Calculated properties

Crystal	Space group	Theory	Result
Zr3Te4	P63/m	r²SCAN+rVV10	absorptive part of the interband relative permittivity at 3 eV 6.8; absorptive part of the interband relative permittivity at 5 eV 8.7
intermetallic YPd2Cu2Ag	Imm2, No. 44	DFT (r2SCAN)	absorptive part of the interband relative permittivity at 3 eV 9.2; absorptive part of the interband relative permittivity at 5 eV 6.7
tin phosphide (Sn4P3)	R-3m, No. 166	DFT (r2SCAN)	absorptive part of the interband relative permittivity at 0.5 eV 22; absorptive part of the interband relative permittivity at 0.75 eV 15; absorptive part of the interband relative permittivity at 1 eV 20; absorptive part of the interband relative permittivity at 1.25 eV 37; absorptive part of the interband relative permittivity at 1.5 eV 51; absorptive part of the interband relative permittivity at 2 eV 50
hafnium nickel silicide (HfNiSi)	Pnma, No. 62	DFT (r2SCAN)	absorptive part of the interband relative permittivity at 0.5 eV 23; absorptive part of the interband relative permittivity at 0.75 eV 36; absorptive part of the interband relative permittivity at 1 eV 39; absorptive part of the interband relative permittivity at 1.25 eV 34; absorptive part of the interband relative permittivity at 1.5 eV 27; absorptive part of the interband relative permittivity at 2 eV 22
Zr5GaSi3	P63/mcm	DFT (r2SCAN)	absorptive part of the interband relative permittivity at 3 eV 14; absorptive part of the interband relative permittivity at 5 eV 12
HfNbSi2As2	P4mm, No. 99	DFT (r2SCAN)	absorptive part of the interband relative permittivity at 3 eV 25; absorptive part of the interband relative permittivity at 5 eV 14
intermetallic Nb14MoRh	P4/mmm, No. 123	DFT (r2SCAN)	absorptive part of the interband relative permittivity at 3 eV 18; absorptive part of the interband relative permittivity at 5 eV 17
intermetallic NbWMo2	F-43m, No. 216	DFT (r2SCAN)	absorptive part of the interband relative permittivity at 0.5 eV 58; absorptive part of the interband relative permittivity at 0.75 eV 35; absorptive part of the interband relative permittivity at 1 eV 39; absorptive part of the interband relative permittivity at 1.25 eV 35; absorptive part of the interband relative permittivity at 1.5 eV 34; absorptive part of the interband relative permittivity at 2 eV 25
intermetallic YSc2MgPt2	P-3m1, No. 164	DFT (r2SCAN)	absorptive part of the interband relative permittivity at 0.5 eV 58; absorptive part of the interband relative permittivity at 0.75 eV 40; absorptive part of the interband relative permittivity at 1 eV 34; absorptive part of the interband relative permittivity at 1.25 eV 23; absorptive part of the interband relative permittivity at 1.5 eV 23; absorptive part of the interband relative permittivity at 2 eV 12
Ti3C2P	P6_3/mmc, No. 194	DFT (r2SCAN)	absorptive part of the interband relative permittivity at 0.5 eV 16; absorptive part of the interband relative permittivity at 0.75 eV 13; absorptive part of the interband relative permittivity at 1 eV 19; absorptive part of the interband relative permittivity at 1.25 eV 22; absorptive part of the interband relative permittivity at 1.5 eV 24; absorptive part of the interband relative permittivity at 2 eV 27
PtTe	R-3m	r²SCAN+rVV10	absorptive part of the interband relative permittivity at 3 eV 9.6; absorptive part of the interband relative permittivity at 5 eV 7.8
Y8InSb3Te4	R-3m	r²SCAN+rVV10	absorptive part of the interband relative permittivity at 0.5 eV 12; absorptive part of the interband relative permittivity at 0.75 eV 13; absorptive part of the interband relative permittivity at 1 eV 12; absorptive part of the interband relative permittivity at 1.25 eV 9.3; absorptive part of the interband relative permittivity at 1.5 eV 7.2; absorptive part of the interband relative permittivity at 2 eV 6.5